Simulation summary

MgNiP₄O₁₂ (C2/c, no. 15) (temperature: 300, mass of: Mg, mass: 58.7) was studied in Boltzmann equation in r²SCAN+U, with Mg's mass set to 58.7 (remark: without scattering by spins), where its lattice thermal conductivity along b at 300 K by the Boltzmann equation in r2SCAN+U, with one element's mass changed equals 2.69 W/(m K) and its lattice thermal conductivity along c at 300 K by the Boltzmann equation in r2SCAN+U, with one element's mass changed equals 2.51 W/(m K). spinel Ni₂GeO₄ (temperature: 300, grain: 50, mass of: O, mass: 64.0) was studied in Boltzmann equation in r²SCAN+U, with O's mass set to 64 (remark: without scattering by spins), where its lattice thermal conductivity along b at 300 K by the Boltzmann equation in r2SCAN+U, with one element's mass changed equals 23.68 W/(m K), its lattice thermal conductivity along c at 300 K by the Boltzmann equation in r2SCAN+U, with one element's mass changed equals 23.68 W/(m K) and its mean lattice thermal conductivity in grains of 50 nm at 300 K by the Boltzmann equation in r2SCAN+U, with one element's mass changed equals 11.81 W/(m K). Within Boltzmann equation in r²SCAN+U, with Nd's mass set to 45, Nd₂CoPtO₆ (P2₁/c, no. 14) (temperature: 300, grain: 50, mass of: Nd, mass: 45.0) (remark: without scattering by spins) is found to have a lattice thermal conductivity along b at 300 K by the Boltzmann equation in r2SCAN+U, with one element's mass changed of 6.07 W/(m K), a lattice thermal conductivity along c at 300 K by the Boltzmann equation in r2SCAN+U, with one element's mass changed of 6.95 W/(m K) and a mean lattice thermal conductivity in grains of 50 nm at 300 K by the Boltzmann equation in r2SCAN+U, with one element's mass changed of 4.12 W/(m K). Within Boltzmann equation in r²SCAN+U, with I's mass set to 260, GdCu6O8I (Fm-3m) (temperature: 300, mass of: I, mass: 260.0) (remark: without scattering by electrons or spins; metallic, and in good metals electrons carry most of the heat; the lattice part leaves out scattering by electrons, so may be too high) is found to have a lattice thermal conductivity along b at 300 K by the Boltzmann equation in r2SCAN+U, with one element's mass changed of 9.44 W/(m K) and a lattice thermal conductivity along c at 300 K by the Boltzmann equation in r2SCAN+U, with one element's mass changed of 9.44 W/(m K). Within Boltzmann equation in r²SCAN+U, with O's mass set to 64, MgVO₃ (Cmcm, no. 63) (temperature: 300, mass of: O, mass: 64.0) (remark: without scattering by spins) is found to have a lattice thermal conductivity along b at 300 K by the Boltzmann equation in r2SCAN+U, with one element's mass changed of 6.48 W/(m K) and a lattice thermal conductivity along c at 300 K by the Boltzmann equation in r2SCAN+U, with one element's mass changed of 10.03 W/(m K). LiNi₃AlO₅ (C2/m, no. 12) (temperature: 300, mass of: Al, mass: 110.4) was studied in Boltzmann equation in r²SCAN+U, with Al's mass set to 110.4 (remark: without scattering by spins), where its lattice thermal conductivity along b at 300 K by the Boltzmann equation in r2SCAN+U, with one element's mass changed equals 8.50 W/(m K) and its lattice thermal conductivity along c at 300 K by the Boltzmann equation in r2SCAN+U, with one element's mass changed equals 10.34 W/(m K). Within Boltzmann equation in r²SCAN+U, with Ru's mass set to 54.9, Ag2CuRuO4 (P2/m) (temperature: 300, mass of: Ru, mass: 54.9) (remark: without scattering by spins) is found to have a lattice thermal conductivity along b at 300 K by the Boltzmann equation in r2SCAN+U, with one element's mass changed of 5.27 W/(m K) and a lattice thermal conductivity along c at 300 K by the Boltzmann equation in r2SCAN+U, with one element's mass changed of 6.53 W/(m K). Within Boltzmann equation in r²SCAN+U, with Ni's mass set to 6.9, inverse spinel NiFe2O4 (Imma) (temperature: 300, mass of: Ni, mass: 6.9) (remark: without scattering by spins) is found to have a lattice thermal conductivity along b at 300 K by the Boltzmann equation in r2SCAN+U, with one element's mass changed of 29.39 W/(m K) and a lattice thermal conductivity along c at 300 K by the Boltzmann equation in r2SCAN+U, with one element's mass changed of 25.83 W/(m K). Within Boltzmann equation in r²SCAN+U, with Mg's mass set to 58.7, MgNi4O8 (R-3m) (temperature: 300, mass of: Mg, mass: 58.7) (remark: without scattering by spins) is found to have a lattice thermal conductivity along b at 300 K by the Boltzmann equation in r2SCAN+U, with one element's mass changed of 32.00 W/(m K) and a lattice thermal conductivity along c at 300 K by the Boltzmann equation in r2SCAN+U, with one element's mass changed of 8.86 W/(m K). Within Boltzmann equation in r²SCAN+U, with F's mass set to 107.9, Ag₃F₈ (P2₁/c, no. 14) (temperature: 300, mass of: F, mass: 107.9) (remark: without scattering by spins) is found to have a lattice thermal conductivity along b at 300 K by the Boltzmann equation in r2SCAN+U, with one element's mass changed of 0.56 W/(m K) and a lattice thermal conductivity along c at 300 K by the Boltzmann equation in r2SCAN+U, with one element's mass changed of 0.72 W/(m K). Within Boltzmann equation in r²SCAN+U, with P's mass set to 121.8, LaCrPO₆ (Cc, no. 9) (temperature: 300, mass of: P, mass: 121.8) (remark: without scattering by spins) is found to have a lattice thermal conductivity along b at 300 K by the Boltzmann equation in r2SCAN+U, with one element's mass changed of 3.88 W/(m K) and a lattice thermal conductivity along c at 300 K by the Boltzmann equation in r2SCAN+U, with one element's mass changed of 2.92 W/(m K).